Simulation summary

formula  symmetry  system  method  remark  result  experiment
SnSiO4(010) surface  Cmmm, No. 65  slab thickness = 6.4 Å  LDA  -  theoretical min. direct gap 1.751 eV  -
MgZn3Si4O12  C2, No. 5  -  PBE0  -  theoretical energy gap 6.34 eV  -
Cd4Zn2S3Se3  P3m1, No. 156  neutral Cd vacancy defect (VCd) (site 4 of 4), 36-site supercell  PBEsol+D3  doubtful: the moment doesn't fit the electron count, so bands are partly filled on this k-mesh  M_tot per cell 1.177 μ_B; highest spin moment of any atom 0.272 μ_B  -
1T-TiS2  -  neutral native Ti interstitial (Ti_i), biaxially strained by +1.5% in the (0001) plane, supercell of 27 atoms, sulfur-rich  PBE+D3(BJ)  -  formation enthalpy 1.12 eV  -
MgO(110) surface  Fm-3m, No. 225  slab thickness = 10.4 Å  LAK  -  electron affinity 2.40 eV  MgO (Fm-3m): electron affinity 1 eV
Al3As2Bi  I-4m2  (100) surface, 4.2 Å film  PBEsol  -  specific surface energy 0.54 J/m^2  -
TeS3(111) surface  Im-3m, No. 229  slab thickness = 8.0 Å  PBEsol  -  mean density of states in a window of roughly ±0.2 eV centred on EF 0.696 states/eV per atom  -
TiSTe  -  neutral Ti vacancy in a sheet, under +1% of biaxial strain in its plane, 36-atom cell  r2SCAN  -  theoretical gap between the highest occupied and lowest unoccupied levels 0.083 eV  -